CaFe$_{5}$O$_{7}$ (P2$_{1}$/m) was studied in r²SCAN+U, where its energy above the convex hull equals 18 meV atom⁻¹ and its crystal density equals 5.12 g/cm^3. Within r²SCAN+rVV10, Cd$_{4}$TeS$_{3}$ (R3m) is found to have a CBM effective mass of 0.13 mₑ. WCrMnGa (F-43m) was studied in r2SCAN meta-GGA, where its Ga 4s orbital occupancy per atom equals 1.1, its gallium 4s band centre (filled states only, Fermi level at zero) equals -8.20 eV, its Ga 4p orbital occupancy per atom equals 2.6 and its gallium 4p band centre (filled states only, Fermi level at zero) equals -4.12 eV. W$_{8}$Fe (I4/mmm) was studied in r2SCAN meta-GGA (remark: metallic, and in good metals electrons carry most of the heat), where its Pugh's ratio B/G equals 2.05, its v$_{l}$ equals 5.19 km s⁻¹, its transverse wave speed c$_{T}$ equals 2.82 km s⁻¹, its Debye sound velocity v$_{D}$ equals 3.15 km s⁻¹, its Debye temp. equals 376 K and its κ$_{ph}$,min equals 0.97 W/m·K. GaAlP2 (R3m) was studied in r²SCAN shifted to the HSE06 gap, where its calculated excess of the optical onset over the energy gap equals 0.57 eV, its energy at which direct absorption first reaches 10 per micrometre equals 3.61 eV, its direct contribution to the absorption coefficient at 589 nm equals 0.00 per μm and its photovoltaic efficiency limit of a 0.5 μm film from direct optical transitions equals 5.0 %. Within r2SCAN meta-GGA, Ba2Ag2Zn (C2/m) is found to have a V$_{zz}$(Zn) of 4.92 ×10²¹ V/m², an asymmetry parameter η of the Zn EFG tensor of 0.17, a magnitude of the Zn quadrupole coupling constant of 14.5 MHz and a highest Zn NQR frequency of 4.33 MHz. Nb$_{4}$Rh (R$\bar{3}$m) was studied in r2SCAN meta-GGA, where its Nb 4d orbital occupancy per atom equals 4.2, its niobium 4d band centre (filled states only, Fermi level at zero) equals -2.23 eV, its Rh 4d orbital occupancy per atom equals 8.1 and its rhodium 4d band centre (filled states only, Fermi level at zero) equals -3.57 eV. Ba$_{3}$InGa$_{4}$ (C2/m) was studied in r2SCAN meta-GGA, where its real relative permittivity (n² − k²) at 633 nm equals -2.8 and its Im(ε) at 633 nm equals 13. Within r2SCAN meta-GGA, TiRhPdAl (I-4m2) is found to have a bulk modulus B$_{0}$ of 194 GPa. Within r²SCAN+rVV10, C$_{22}$H$_{46}$N$_{6}$S$_{2}$ (P$\bar{1}$) is found to have a second-order elastic constant C$_{45}$ of 0.6 GPa, a second-order elastic constant C$_{46}$ of 1.1 GPa and a second-order elastic constant C$_{56}$ of -1.9 GPa. Cs2HAsO4·2H2O (P21/c) was studied in r2SCAN meta-GGA, where its Cs 5p orbital occupancy per atom equals 6.0, its mean energy of the filled cesium 5p states measured from the valence band edge equals -5.94 eV, its H 1s orbital occupancy per atom equals 0.4, its mean energy of the filled hydrogen 1s states measured from the valence band edge equals -6.21 eV, its As 4s orbital occupancy per atom equals 0.5 and its mean energy of the filled arsenic 4s states measured from the valence band edge equals -7.83 eV. Within r²SCAN+U, Ca$_{3}$Cr$_{2}$O$_{7}$ (I4/mmm) is found to have a hole eff. mass (ab plane) of 1.6 mₑ. Within r²SCAN+U+rVV10, MnPaBr$_{6}$ (R$\bar{3}$) is found to have a fully spin-polarised energy range at the top of the valence band of 2.15 eV and an E$_{CBM}$(opposite spin) − E$_{CBM}$ of 0.49 eV. Within r2SCAN meta-GGA, Ca5PtAu4 (P4/mmm) is found to have a calculated electronic band gap of 0.00 eV. SrPbGeO5 (C2/c) was studied in r²SCAN + spin-orbit coupling, where its r2SCAN+SOC band gap equals 1.94 eV. Within r²SCAN+U, NaNiF3 (Cmcm) is found to have a V$_{zz}$(Na) of 0.33 ×10²¹ V/m², an asymmetry parameter η of the Na EFG tensor of 0.91, a magnitude of the Na quadrupole coupling constant of 0.831 MHz, a highest Na NQR frequency of 0.469 MHz, a V$_{zz}$(Ni) of -1.65 ×10²¹ V/m² and an asymmetry parameter η of the Ni EFG tensor of 0.33.